DFT results

1. Ni₄LuP₂ [P4₂/mnm], (301) face, non-spin-polarized: r²SCAN work function 4.16 eV